DFT results

According to r2SCAN ΔSCF on HSE06 geometries, an Al atom (bonded to 4 O at 1.73 to 1.83 Å; 2.3 Å from the defect's centre; 2.1 Å into the amorphous Al2O3 from the interface at the Ga face (0001) of GaN) at an O vacancy with added 2 H (charge +4; 1.7 Å into the amorphous Al2O3 from the interface at the Ga face (0001) of GaN) in a stack of Al2O3/GaN(0001) interface (remark: atoms' shifts narrowly missed their lab check; one small model of the interface; the glass has partly ordered; includes a wider rearrangement of the stack; the passivant doesn't stay bonded at the defect; the frozen core made Al's shifts 12% off in test molecules) has an Al 2p BE shift vs. the same atom without the defect of 2.14 eV. At the HSE06 ΔSCF level, an Al atom (bonded to 4 O at 1.82 to 2.04 Å and 1 Al at 2.78 Å; 1.6 Å from the defect's centre; 2.5 Å into the amorphous Al2O3 from the interface) at an O vacancy (charge 0; 2.8 Å into the amorphous Al2O3 from the interface) in a stack of Al2O3 on (001)-oriented Si (remark: atoms' shifts narrowly missed their lab check; one small model of the interface; the frozen core made Al's shifts 12% off in test molecules) shows an Al 2p BE shift vs. the same atom without the defect of -0.41 eV. According to r2SCAN ΔSCF on HSE06 geometries, an Al atom (bonded to 5 O at 1.75 to 1.91 Å; 2.3 Å from the defect's centre; 5.3 Å into the amorphous Al2O3 from the interface) at interstitial H (charge +1; 3.6 Å into the amorphous Al2O3 from the interface) in a stack of a-Al2O3/a-In3GaZn2O8 stack (remark: atoms' shifts narrowly missed their lab check; one small model of the interface; includes a wider rearrangement of the stack; the frozen core made Al's shifts 12% off in test molecules) has an Al 2p BE shift vs. the same atom without the defect of 0.88 eV. At the r2SCAN ΔSCF on HSE06 geometries level, an Al atom (bonded to 4 O at 1.69 to 1.82 Å; 2.8 Å from the defect's centre; 4.0 Å into the amorphous Al2O3 from the interface) at an O vacancy with added N (charge +4; spin moment 1 μB; 1.5 Å into the amorphous Al2O3 from the interface) in a stack of amorphous Al2O3 on amorphous InGaZnO4 (remark: atoms' shifts narrowly missed their lab check; one small model of the interface; the mean of any spin-split line; includes a wider rearrangement of the stack; an unsure alignment; atoms move off their sites; the frozen core made Al's shifts 12% off in test molecules) shows an Al 2p core-electron binding energy shift (ΔCEBE), zeroed at the interior average of the amorphous Al2O3 film without the defect of 0.57 eV. At the r2SCAN ΔSCF level, the La_Al–F_O pair in α-Al2O3 (charge -1, atom: Al with 1 F at 1.81 Å and 5 O at 1.86 to 2.04 Å, 1.8 Å from the defect) (remark: such values missed their lab check, which had only other elements) shows an Al 2p BE shift vs. pristine crystal of -0.74 eV, an Al 2p initial-state CLS vs. defect-free bulk of -0.14 eV and a final-state term of the Al 2p CLS (referenced to the defect-free bulk) of -0.60 eV. According to PBEsol ΔSCF on r2SCAN geometries, the O_As–Be_Al pair in cubic AlAs (charge 0, atom: Al with 1 O at 1.92 Å and 3 As at 2.46 to 2.52 Å, 1.9 Å from the defect) (remark: such values missed their lab check, which had only other elements; one k-point can split like atoms by about 0.3 eV) has an Al 2p BE shift vs. pristine crystal of 0.86 eV. At the r2SCAN ΔSCF on HSE06 geometries level, an Al atom (bonded to 3 O at 1.74 to 1.82 Å and 2 Al at 2.54 to 2.84 Å; 1.5 Å from the defect's centre; 4.3 Å into the amorphous Al2O3 from the interface) at an O vacancy (charge 0; 3.7 Å into the amorphous Al2O3 from the interface) in a stack of a-Al2O3/a-SiO2 stack (remark: atoms' shifts narrowly missed their lab check; one small model of the interface; the frozen core made Al's shifts 12% off in test molecules) shows an Al 2p BE shift vs. the same atom without the defect of -0.66 eV. At the PBEsol ΔSCF on HSE06 geometries level, an Al atom (bonded to 1 H at 1.76 Å and 4 N at 1.94 to 1.99 Å; bonded to the added H; 4.0 Å into the Al0.25Ga0.75N from the interface at the N face (000-1) of Al0.25Ga0.75N) at interstitial H (charge -1; 4.6 Å into the Al0.25Ga0.75N from the interface at the N face (000-1) of Al0.25Ga0.75N) in a stack of slab of Al0.25Ga0.75N with Si3N4-covered polar faces (remark: atoms' shifts narrowly missed their lab check; one small model of the interface; the frozen core made Al's shifts 12% off in test molecules) shows a ΔBE(Al 2p) vs. the interior average of defect-free Al0.25Ga0.75N of -0.49 eV, an initial-state component of the Al 2p binding-energy shift, referenced to the average peak position inside the pristine Al0.25Ga0.75N of -0.42 eV and an Al 2p final-state shift vs. the average peak position in the interior of the pristine Al0.25Ga0.75N of -0.07 eV. At the HSE06 ΔSCF level, an Al atom (bonded to 5 O at 1.76 to 1.95 Å; 2.2 Å from the defect's centre; 0.9 Å into the amorphous Al2O3 from the interface) at an O vacancy with added H (charge +3; 1.2 Å into the amorphous HfO2 from the interface) in a stack of amorphous HfO2 on amorphous Al2O3 (remark: atoms' shifts narrowly missed their lab check; one small model of the interface; includes a wider rearrangement of the stack; atoms move off their sites; the passivant doesn't stay bonded at the defect; the frozen core made Al's shifts 12% off in test molecules) shows an Al 2p BE shift vs. the same atom without the defect of 0.91 eV. At the HSE06 ΔSCF on r2SCAN geometries level, the O_N–Li_Al pair in wurtzite AlN (P6_3mc) (charge -1, atom: Al with 1 O at 1.85 Å and 3 N at 1.87 to 1.88 Å, 1.8 Å from the defect) (remark: such values missed their lab check, which had only other elements) shows an Al 2p BE shift vs. pristine crystal of 0.18 eV.